Calculated properties

Calculations on H in an interstitial position adjacent to H in an interstitial position in ferroelectric orthorhombic HfO2 (charge +1, spin 1/2, about C1 symmetry, nucleus: O with 4 Hf at 2.11 to 2.29 Å, 2.66 Å from the atom with the most spin) with PBEsol on HSE06 geometries (remark: this charge is never the stable one; the electron may be partly the host's own) yield a Fermi contact hyperfine coupling a_iso of ¹⁷O of -13.0 MHz, an A_dip(¹⁷O) (A∥ = A_iso + 2A_dip) of -7.93 MHz, a ¹⁷O quadrupolar coupling constant CQ of 0.91 MHz and a N↑ − N↓ in the atom's Voronoi cell of 0.070 electrons. Calculations on O-site C adjacent to Si-site Ga in low quartz (SiO2) (charge -1, spin 1, about C1 symmetry, nucleus: O with 2 Si at 1.61 to 1.62 Å, 2.81 Å from the atom with the most spin) with PBEsol on HSE06 geometries yield a Fermi contact hyperfine coupling a_iso of ¹⁷O of -9.05 MHz, an A_dip(¹⁷O) (A∥ = A_iso + 2A_dip) of -2.82 MHz, a ¹⁷O quadrupolar coupling constant CQ of -4.95 MHz and a N↑ − N↓ in the atom's Voronoi cell of 0.041 electrons.